First-principles data

Within r2SCAN, orthorhombic Ti₂Pd₂Cu (Cmcm) (no spin) is found to have a ΔH_f of -0.45 eV atom⁻¹.

triclinic AgMnAs₂O₇ (P1) was studied in HSE06, where its theoretical minimum vertical gap between the valence and conduction bands equals 2.21 eV, its mass per unit volume equals 5.07 g/cm³ and its E_compound − E_competing phases equals 27 meV atom⁻¹.

the (111̄) monoclinic TaV₅C₄ surface (C2/m) was studied in r2SCAN, where its surface energy per unit area equals 2.61 J/m².

Within r²SCAN+rVV10, tetragonal GaGe₂Sb (I4̄2d) is found to have a ΔH_f of 0.01 eV atom⁻¹.